[rev-vdW-DF2] α-cristobalite SiO2(101) surface with 4.9 single silanol groups per nm², band of the bend of OH bonded to Ge (one mode per cell) at the reacting site before the step Ge-O-H* + Hf(NMe2)4 → Ge-O-Hf(NMe2)3* + HNMe2 (earlier: GeCl4 binds at O-H and loses Cl as HCl, then H2O replaces the grafted group's Cl with OH, releasing HCl (three times)), 1.6 nm² surface cell (remark: not checked against measurements): IR intensity per cell with the field normal to the surface = 2.8 km/mol